DFT results

formula; symmetry; case; method; bulk modulus [GPa]
Al4PdNiMn2; Pmmm, #47; 1 + 1 superlattice; MACE-MPA-0 (machine-learned potential); 108